DFT results

We ran DD-PBE0 on HSE06 geometries on the N-Ga pair (N_O–Ga_In) in bixbyite indium oxide (space group Ia-3, #206) (charge +3, spin 1, on the In site with 6 O at a mean 2.19 Å, about C1 symmetry, nucleus: In with 6 O at 2.09 to 2.48 Å, 3.36 Å from the atom with the most spin) (remark: the ground state is unsure; the isotropic part lacks core polarization) and found that its isotropic ¹¹⁵In hyperfine coupling a is 2.13 MHz and its axial ¹¹⁵In hyperfine coupling b (A∥ = a + 2b) is 2.81 MHz.

We ran DD-PBE0 on HSE06 geometries on antisite In on the P sublattice in zincblende indium phosphide (charge +3, spin 1/2, about Cs symmetry, nucleus: In with 4 P at 2.54 to 2.61 Å, 5.8 Å from the atom with the most spin, mean of 2 alike) (remark: this charge is never the stable one; the isotropic part lacks core polarization) and found that its isotropic ¹¹⁵In hyperfine coupling a is 59.9 MHz and its axial ¹¹⁵In hyperfine coupling b (A∥ = a + 2b) is 9.05 MHz.